Computed values

crystal  space group  system  method  result
C14H10Br4FeS9  P-1  at 2 GPa  rVV10  magnetic moment per atom 0.13 Bohr magnetons per atom
TaNi  Pm-3m  -  r2SCAN meta-GGA  V/N 14.3 A^3/atom